Calculations on the recoil ejection of InBr from the surface of amorphous InGaZnO₄ after 3.4 per nm² O-to-2 Br replacements on the bare surface (outward normal recoil direction for the entire InBr unit, held by 3 In-O and 2 In-Br bonds to the surface, In 1.86 Å below the uppermost atom, 1.16 nm² slab at 0 K) with r²SCAN (remark: a learned potential made the glass) yield an average In-O bond length to the surface before the kick of 2.19 Å, an average In-Br bond length to the surface before the kick of 2.92 Å, a pre-kick In-Br bond length in the group of 2.48 Å, a net charge of the group from Bader analysis before the impulse of 1.20 e, a Bader effective charge of the struck indium atom before momentum transfer of 1.70 e and a mean Bader charge ⟨q_Br⟩ of its bonding partners before the recoil of -0.52 e.